Simulation summary

Q: What does MACE-MPA-0 (machine-learned potential) give for Mg3GeO (space group Imma) (remark: doubtful)?
A: The bulk elastic modulus is 80 GPa.

Q: What does AM05 give for HfTiMoPt (space group I4/mmm)?
A: The E_f is -0.59 eV per atom.

Q: What does DFT (LDA) give for Ga2AlPSb2 (space group P3m1) (+1.5% uniaxial strain along [1-100], other dimensions held)?
A: The N(E) within ~0.2 eV of E_F is 0.051 states/eV per atom.

Task: estimate the optB88-vdW result for CaY2P (space group R-3m).
Answer: atomic volume 31.0 Å3/atom

Q: What does DFT-r2SCAN give for GaAl2BAs4 (space group P3m1)?
A: The atomic volume is 20.6 Å3/atom.

Q: What does PET-OMat-S (machine-learned potential) give for CdSiPBi (space group I2_12_12_1) (remark: without LO-TO splitting)?
A: The ω_max(Γ) is 393 cm^-1.

Task: estimate the DFT-PBEsol result for vacancy-ordered double perovskite cesium hexabromostannate (space group Fm-3m) (remark: without LO-TO splitting).
Answer: ω_max(Γ) 207 cm^-1
As measured, Cs2SnBr6 (Fm-3m) has a highest zone-centre phonon of 222 cm⁻¹ (298 K, nu3 (t1u) mode).

Task: estimate the SevenNet-l3i5 (machine-learned potential) result for PdAuO2 (space group P6_3/mmc).
Answer: atomic volume 14.8 Å3/atom

Task: estimate the PET-OMat-S (machine-learned potential) result for CaZrIr (space group P4/nmm).
Answer: VRH shear modulus G 18.95 GPa, aggregate Young's modulus Y (VRH) 51.91 GPa, C11 100.7 GPa, C12 69.58 GPa, C13 49.02 GPa and C33 76.01 GPa

Q: What does DFT-HSE06 give for BiGaO3 (space group R3c) (keeping the BiAlO3 lattice)?
A: The calculated energy gap is 4.14 eV.

Task: estimate the DFT-HSE06 result for InAlS2 (space group Ima2).
Answer: calculated energy gap 1.76 eV

Q: What does PBEsol+DMFT give for VCo3Al2 (space group P4/mmm)?
A: The largest lasting magnetic moment of any d shell in the paramagnetic regime is 0.450 μ_B, the largest instantaneous d-shell magnetic moment is 1.887 μ_B and the mass enhancement m*/m is 1.644.

Q: What does DD-RSH-CAM give for BeCdSe2 (space group Pmc2_1)?
A: The calculated energy gap is 3.02 eV.

Task: estimate the PET-OMat-S (machine-learned potential) result for Ca6ZrSe8 (space group Fm-3m) (remark: without LO-TO splitting).
Answer: ω_max(Γ) 249 cm^-1

Q: What does rSCAN give for Ti2PtS4Se2 (space group P3m1) (remark: doubtful: it includes the strain energy of another functional's geometry)?
A: The E_f is -1.11 eV per atom.

Q: What does DFT-HSE06 give for Cd5SSe3Te (space group R3m) (external pressure of 4 GPa)?
A: The calculated energy gap is 0.93 eV.

Q: What does r2SCAN+rVV10 give for SnPt2S2Te4 (space group C2/m)?
A: The E_f is -0.43 eV per atom.

Q: What does HISS give for Ga3Al2N4P (space group R3m)?
A: The N(E) within ~0.2 eV of E_F is 0.020 states/eV per atom.

Task: estimate the DFT-PBEsol result for sphalerite-type cadmium telluride (shear strain of +0.75% between the [110] and [001] directions).
Answer: energy difference ΔE with respect to the unstrained lattice 0.119 meV per atom and τ_shear 0.148 GPa

Q: What does DFT-r2SCAN give for La2NbAsO8 (space group I-4m2)?
A: The unit-cell edge length a is 7.504 Å, the lattice parameter c is 6.728 Å, the density ρ is 5.029 g/cm^3, the average nearest-neighbour interatomic distance is 1.886 Å, the d_min(Nb–first shell) is 1.844 Å and the longest Nb–neighbour distance in the first coordination sphere is 1.844 Å.

Q: What does BEEF-vdW give for Y2NS (space group R3m)?
A: The N(E) within ~0.2 eV of E_F is 0.478 states/eV per atom and the average Fermi velocity is 3.535 10⁵ m/s.

Task: estimate the r2SCANh result for Al2PAs (space group P3m1).
Answer: calculated E_g^dir 2.987 eV

Task: estimate the TM result for HfO2 (hafnium oxide) (space group Pmn2_1) (shear strain of +2.25% between the [100] and [010] directions).
Answer: energy difference ΔE with respect to the unstrained lattice 1.606 meV per atom and τ_shear 2.068 GPa

Task: estimate the DFT-r2SCAN result for LaLuCo2Si2 (space group Imma).
Answer: max. Γ phonon freq. (computed cell) 400.6 cm^-1